First-principles data

Crystal, Space group, Functional, Result
C4H6O4, P21/c, r²SCAN+rVV10, effective mass of holes at an angle of 2° to [10−1] 4.8 m0; effective mass of holes in the b direction 14 m0; effective mass of holes at an angle of 7° to [101] 45 m0
Sr2ZnInO5, Cmc21, r²SCAN, mh* (∥ c) 2.3 m0; effective mass of holes in the b direction 2.4 m0; hole effective mass along the a axis 2.8 m0
Ag2IrF6, C2/m, r²SCAN, effective mass of holes at an angle of 4° to [101] 1.9 m0; effective mass of holes in the b direction 2.4 m0; effective mass of holes at an angle of 6° to [10−1] 8.0 m0
Cs2Ce2O5, C2/m, r²SCAN, hole effective mass at 8° from the a axis 2.0 m0; effective mass of holes in the b direction 6.1 m0; hole effective mass at 8° from the normal to the ab plane 7.5 m0
NaGa(TeO3)2, Pbca, r²SCAN, effective mass of holes in the b direction 3.1 m0; hole effective mass along the a axis 4.3 m0; mh* (∥ c) 4.7 m0
Na3FeS3, P21/c, r²SCAN, hole effective mass along the a axis 1.6 m0; out-of-plane hole effective mass (⊥ ab) 6.2 m0; effective mass of holes in the b direction 10 m0
Sr2SnSe3, Immm, r²SCAN+rVV10, effective mass of holes in the b direction 0.13 m0; mh* (∥ c) 3.9 m0; hole effective mass along the a axis 4.6 m0
Ca3CdS4, P4/mmm, r²SCAN, basal-plane hole effective mass 0.40 m0
Cu2CoF6, C2/m, r²SCAN+U, effective mass of holes at an angle of 6° to [10−1] 9.1 m0; effective mass of holes in the b direction 24 m0
BaAl2(P2O7)2, P-1, r²SCAN, effective mass of holes at an angle of 17° to [1−10] 2.6 m0; mh* (5° from c) 5.4 m0; effective mass of holes at 22° to the ac-plane normal 18 m0
Ag3RuF6, P21/c, r²SCAN, hole eff. mass (11° from bc-plane normal) 15 m0; effective mass of holes in the b direction 36 m0; mh* (11° from c) 43 m0
TlCm3O6, Cmc21, r²SCAN, mh* (∥ c) 6.7 m0; hole effective mass along the a axis 10 m0; effective mass of holes in the b direction 11 m0
FrICl2, R-3m, r²SCAN+rVV10, basal-plane hole effective mass 2.4 m0; mh* (∥ c) 1.0 m0
La3CoGa2O9, P-3m1, r²SCAN+U, basal-plane hole effective mass 6.6 m0; mh* (∥ c) 6.3 m0
Eu2CuGe4O12, P-1, r²SCAN, effective mass of holes at an angle of 11° to [1−11] 2.1 m0; effective mass of holes at an angle of 24° to [10−1] 5.6 m0; hole effective mass at 17° from the b axis 22 m0
KV2O4(IO3)3, Ima2, r²SCAN, mh* (∥ c) 0.90 m0; hole effective mass along the a axis 8.8 m0; effective mass of holes in the b direction 15 m0
MgNi4O8, R-3m, r²SCAN+U, basal-plane hole effective mass 6.5 m0
RbYMgBr6, P-31c, r²SCAN+rVV10, basal-plane hole effective mass 4.2 m0; mh* (∥ c) 7.7 m0
C2H4N5NaO6, C2/c, r²SCAN+rVV10, mh* (8° from c) 22 m0; hole mass transverse to that direction 14 m0
PmSnSbO6, P-31c, r²SCAN, basal-plane hole effective mass 7.7 m0; mh* (∥ c) 3.7 m0
Cs2U3ReO12, R-3m, r²SCAN+U, basal-plane hole effective mass 29 m0
WTe2, P-6m2, r²SCAN+rVV10, basal-plane hole effective mass 0.51 m0; mh* (∥ c) 4.3 m0
Rb3NaIr2O8, C2/m, r²SCAN, effective mass of holes in the b direction 5.6 m0; hole effective mass at 22° from the normal to the ab plane 18 m0; effective mass of holes at an angle of 14° to [10−1] 28 m0
Bi2PoO4Se, P4/mmm, r²SCAN, basal-plane hole effective mass 0.46 m0; mh* (∥ c) 18 m0
KTa(PO4)2, P-3, r²SCAN, basal-plane hole effective mass 7.6 m0; mh* (∥ c) 3.6 m0
C10H8MnN6O4S2, P-1, r²SCAN+rVV10, mh* (7° from c) 11 m0; hole eff. mass (20° from bc-plane normal) 28 m0; effective mass of holes at 8° to the ac-plane normal 44 m0
NpH2Br, R-3m, r²SCAN+rVV10, basal-plane hole effective mass 4.9 m0
Mg2UO2(PO4)2, C2/m, r²SCAN, mh* (5° from c) 2.2 m0; effective mass of holes in the b direction 4.4 m0; hole eff. mass (5° from bc-plane normal) 9.8 m0
C19H12ClN3O, P-1, r²SCAN+rVV10, hole effective mass at 2° from the a axis 1.2 m0; effective mass of holes normal to the (010) plane 4.7 m0; hole effective mass at 9° from the normal to the ab plane 12 m0
RbTl2In3F12, R-3m, r²SCAN, basal-plane hole effective mass 19 m0; mh* (∥ c) 46 m0
LaHoH2I4, P-6m2, r²SCAN+rVV10, basal-plane hole effective mass 1.5 m0; mh* (∥ c) 35 m0
ZnSnP4O12, C2/c, r²SCAN, mh* (6° from c) 1.2 m0; effective mass of holes in the b direction 1.7 m0; hole eff. mass (6° from bc-plane normal) 2.2 m0